compound, theory, remark, thermochemical threshold E_th(0 K) [eV]
the gas-phase dissociative ionization e⁻ + AsCl2(OtBu) → AsCl2 + OtBu⁺ (rearranged) + 2 e⁻, r2SCAN-D4//ωB97X-D3(BJ), not checked against measurements, 8.87
the gas-phase dissociative ionization e⁻ + SnMe2(OMe) → SnMe(OMe) + CH3⁺ + 2 e⁻, B2GP-PLYP-D3(BJ)//ωB97X-D3(BJ), not checked against measurements, 10.91